Crystal, Space group, Method, Remark, Maximum zone-center phonon frequency (no LO-TO splitting) [cm^-1]
Pd2RuPtGe4, Pm, MACE-MPA-0 (machine-learned potential), without LO-TO splitting, 224